Q: What does r2SCAN meta-GGA give for Bi6O12Ta (R-3, No. 148)?
A: The average atomic basin volume of bismuth from Bader analysis is 18.4 Å3, the average atomic basin volume of tantalum from Bader analysis is 9.2 Å3 and the average atomic basin volume of oxygen from Bader analysis is 14.3 Å3.